r2SCAN+U+rVV10 gives CrSnF7 (C2221) a computed bandgap of 3.73 eV.